Simulation summary

- Cl segregated at the Σ5 (210)[001] symmetric tilt grain boundary in fcc Au, Γ = 1/0.76 atoms/nm²: r²SCAN (remark: this method missed its lab check) segregation energy at the most stable site, relative to a substitutional site in bulk Au (negative = favorable segregation) -0.80 eV